compound	space group	case	method	remark	result
Ge3Si2C3	Fmm2	-	hybrid DFT (HSE06)	-	lattice parameter a 6.689 Å; length of lattice vector b 6.769 Å; lattice constant c 9.401 Å
Ti2Mo2S7Te	P3m1	-	r²SCAN+D3(BJ)	-	N(E) within ~0.4 eV of EF 0.300 states/eV per atom; electron spin polarization in an energy window around EF 25.29 %; largest local spin magnetic moment μ_spin 0.491 Bohr magnetons
BiAlB2O6	C2	-	DFT (PBEsol)	-	low-frequency dielectric constant 6.8
CsRb2Au3SbAs	Cm	-	hybrid DFT (HSE06)	doubtful: it includes the strain energy of another functional's geometry	E_mix (ref. CsRb2Au3Sb2 and CsRb2Au3As2, both R-3m) 0.666 meV per atom
MgNiO2	P-6m2	-	AM05+U	-	largest local spin magnetic moment μ_spin 1.666 Bohr magnetons
CoVO4	Cmcm	As substituting for O (2-fold site), 1 in 24	optPBE-vdW	-	total magnetic moment per cell 7 Bohr magnetons; largest local spin magnetic moment μ_spin 2.428 Bohr magnetons
AmOCl	P4/nmm	(100)-oriented surface, slab thickness = 5.9 Å	DFT (r2SCAN)	-	largest local spin magnetic moment μ_spin 6.063 Bohr magnetons
Ge5Si5C2	P1	P substituting for Si (site 5 of 5), 1 in 10	hybrid DFT (HSE06)	-	N(E) within ~0.4 eV of EF 0.170 states/eV per atom
Rb2Ti6O13	C2/m	neutral V_Ti (site 1 of 3), simulation box of 42 atoms	r²SCAN+D3(BJ)	-	total magnetic moment per cell 2 Bohr magnetons; largest local spin magnetic moment μ_spin 0.666 Bohr magnetons
W2IrRh	I4/mmm	neutral V_Ir, 32-atom host supercell, chemical potentials taken from the elemental phases	DFT (PBEsol)	-	E_form 4.17 eV
La3In2Ga	P-3m1	(10-10) surface, 4.7 Å film	DFT (r2SCAN)	-	surface formation energy 0.89 J m⁻²
CsHSe	P21/m	-	DFT (PBEsol)	-	volume 32.4 Å³ per atom
Ba3Ca	P-6m2	(11-20)-oriented surface, slab thickness = 8.4 Å	hybrid DFT (HSE06)	doubtful: a label or description may not fit the structure that was computed	work function 2.35 eV
NbWO4	I41md	(110)-oriented surface, slab thickness = 9.8 Å	HISS	doubtful: it includes the strain energy of another functional's geometry	surface formation energy 1.14 J m⁻²
ZnAl4O7	C2/c	neutral V_Al (site 2 of 2), simulation box of 48 atoms	DFT (r2SCAN)	-	total magnetic moment per cell 3 Bohr magnetons; largest local spin magnetic moment μ_spin 0.711 Bohr magnetons
Sr4Pd5Zn3	P-6m2	Hg_Zn (site 2 of 2), 1-in-9 replacement	DFT (r2SCAN)	-	N(E) within ~0.4 eV of EF 0.364 states/eV per atom
SrTiSn3	P63/mmc	V substituting for Ti, 1 in 6	DFT (PBEsol)	-	N(E) within ~0.4 eV of EF 0.590 states/eV per atom
FeIr2Zn	P4/mmm	-	DFT (PBEsol)	-	N(E) within ~0.4 eV of EF 0.912 states/eV per atom; largest local spin magnetic moment μ_spin 2.173 Bohr magnetons
Ge7Si7C2	Cm	-	GFN1-xTB (tight binding)	-	calculated HOMO-LUMO gap 0.000 eV
Hf4NbC4	I4/m	Mo_Nb, 1-in-4 replacement	DFT (r2SCAN)	-	substitutional energy 0.88 eV
KInSe	Cmcm	-	MACE-MPA-0 (machine-learned potential)	-	ΔHf -0.82 eV atom⁻¹
Ca4AgCuN2	Amm2	(010) surface, 7.0 Å film	HISS	doubtful: it includes the strain energy of another functional's geometry	surface formation energy 1.16 J m⁻²
IrGe4	P3121	Zn_Ge (site 2 of 3), 1-in-24 replacement	DFT (r2SCAN)	-	N(E) within ~0.4 eV of EF 0.263 states/eV per atom
HfCoGe	P4/nmm	neutral V_Ge, 24-atom host supercell, chemical potentials taken from the elemental phases	DFT (r2SCAN)	-	E_form 3.50 eV